Computed values

single water molecule incorporated molecularly or as two hydroxyl groups in amorphous indium gallium zinc oxide (In:Ga:Zn = 2:1:1), at a site beside a void where it rests at charge 0 as two hydroxyls, with O bonded to Zn at 2.06 Å, In at 2.11 Å, and O bonded to Ga at 1.85 Å, Zn at 2.04 Å
functional: HSE06
remark: a learned potential made the glass; not checked against measurements, and a related check on crystals missed; one site in one model
energy as two hydroxyls less that as the whole molecule: -0.41 eV

one added water molecule (whole or as two hydroxyls) in amorphous In-Ga-Zn oxide (In:Ga:Zn = 1:4:1), at a site beside a void where it rests at charge 0 as two hydroxyls, with O bonded to Ga at 1.90 Å, Zn at 2.08 Å, In at 2.38 Å, and O bonded to Zn at 1.96 Å, Zn at 2.11 Å, In at 2.28 Å
functional: HISS
remark: a learned potential made the glass; not checked against measurements, and a related check on crystals missed; one site in one model; includes a lasting rearrangement of the glass
energy as two hydroxyls less that as the whole molecule: -0.11 eV